- CoAl (P3m1), (11-20) surface, 4.0 Å film: PBEsol theoretical band gap 0.00 eV; vs experiment: bulk CoAl (Pm-3m): band gap = 0 eV (metallic, no gap)
- L12 FePd3 (Pm-3m): PBEsol+DMFT max. long-lived d moment (PM state) 3.021 μ_B, largest instantaneous d-electron local moment 3.125 μ_B
- Y3PdAg2 (P4/mmm), Au at the Pd position (Au_Pd), 1-in-4 replacement: r2SCAN+rVV10 DOS within ~0.4 eV of EF 0.673 states/eV per atom
- SbTe (P-3m1), As at the Sb position (As_Sb) (site 1 of 3), 1-in-24 replacement: LDA (remark: doubtful: it includes the strain energy of another functional's geometry) ΔE_sub 0.38 eV